Computed values

Within r²SCAN, a Si-for-Al substitution (Si_Al) in Al3Ti [I4/mmm] (Al 4d site, D0_22 structure) (remark: not checked against measurements) is found to have a formation energy relative to that of Si's most stable site (extreme Al-rich limit, where a native defect costs no energy) of 0.07 eV, a formation energy relative to that of Si's most stable site (extreme Ti-rich limit, where a native defect costs no energy) of 0.07 eV and a formation energy relative to that of Si's most stable site (chemical potentials midway between their two extremes) of 0.07 eV. A Si-for-Al substitution (Si_Al) in Ru2Al3 [I4/mmm] (aluminum site at Wyckoff position 4e) was studied in r²SCAN (remark: not checked against measurements), where its formation energy relative to that of Si's most stable site (extreme Ru-rich limit, where a native defect costs no energy) equals 0.00 eV, its formation energy relative to that of Si's most stable site (extreme Al-rich limit, where a native defect costs no energy) equals 0.00 eV and its formation energy relative to that of Si's most stable site (chemical potentials midway between their two extremes) equals 0.00 eV. Si on Cu's site in CuAl2 [I4/mcm] was studied in RPBE (remark: not checked against measurements), where its formation energy relative to that of Si's most stable site (extreme Cu-rich limit, where a native defect costs no energy) equals 0.78 eV, its formation energy relative to that of Si's most stable site (extreme Al-rich limit, where a native defect costs no energy) equals 0.00 eV and its formation energy relative to that of Si's most stable site (chemical potentials midway between their two extremes) equals 0.22 eV. A Si-for-Al substitution (Si_Al) in CuAl [C2/m] (Al site, Wyckoff position 2d, β = 125°) was studied in GGA-PBEsol (remark: not checked against measurements), where its formation energy relative to that of Si's most stable site (extreme Cu-rich limit, where a native defect costs no energy) equals 0.00 eV, its formation energy relative to that of Si's most stable site (extreme Al-rich limit, where a native defect costs no energy) equals 0.15 eV and its formation energy relative to that of Si's most stable site (chemical potentials midway between their two extremes) equals 0.00 eV. Within r²SCAN, a Si-for-Mo substitution (Si_Mo) in Mo3Al [Pm-3n] (remark: not checked against measurements) is found to have a formation energy relative to that of Si's most stable site (extreme Mo-rich limit, where a native defect costs no energy) of 3.41 eV, a formation energy relative to that of Si's most stable site (extreme Al-rich limit, where a native defect costs no energy) of 0.65 eV and a formation energy relative to that of Si's most stable site (chemical potentials midway between their two extremes) of 2.03 eV. Within RPBE, a Si-for-Al substitution (Si_Al) in Al3Nb [I4/mmm] (Al 4d site, D0_22 structure) (remark: not checked against measurements) is found to have a formation energy relative to that of Si's most stable site (extreme Al-rich limit, where a native defect costs no energy) of 0.00 eV, a formation energy relative to that of Si's most stable site (extreme Nb-rich limit, where a native defect costs no energy) of 0.00 eV and a formation energy relative to that of Si's most stable site (chemical potentials midway between their two extremes) of 0.00 eV.